Simulation summary

PBEsol run on Zn3O4 [Fd-3m] finished: lowest optical phonon frequency at Γ (imaginary shown as negative) = 88.98 cm⁻¹
SCAN run on In3AlN4 [#160] finished: calculated bandgap energy = 0.39 eV
LDA run on Y6InBN8 [#12] finished: average of the 6 shortest interatomic distances from the B site = 2.590 Å
rigid-ion Morse (force field) run on titania (TiO2) [#154] finished: lowest optical phonon frequency at Γ (imaginary shown as negative) = 25.83 cm⁻¹
r²SCAN run on TiIn [#187] (remark: doubtful) finished: volume per atom = 20.1 Å³/atom
PW91 run on BaHg2Si2S7 [Pc] (remark: doubtful: it includes the strain energy of another functional's geometry) finished: heat of formation = -0.81 eV/atom
PBEsol run on B2 AuZn [Pm-3m], at 5 GPa finished: lattice parameter along the a axis = 3.096 Å, calculated density = 14.68 g/cm³, average nearest-neighbor distance ⟨dNN⟩ = 2.681 Å, shortest bond length from Au to its first coordination sphere = 2.681 Å, largest Au–ligand distance in the first coordination shell = 2.681 Å, relative volume change = -3.167 %; vs measured: AuZn (CsCl type (B2), Pm-3m) at ambient pressure: a = 3.152 Å
r²SCAN run on Li3Fe4NiO8 [#12] finished: maximum local spin moment = 4.040 Bohr magnetons